hexagonal Ag$_{2}$Au$_{3}$Sr [P6/mmm], neutral V$_\text{Sr}$, periodic cell with 36 atoms | GGA-PBEsol (remark: doubtful) | DOS within ~0.4 eV of E$_{F}$ 0.328 states/eV per atom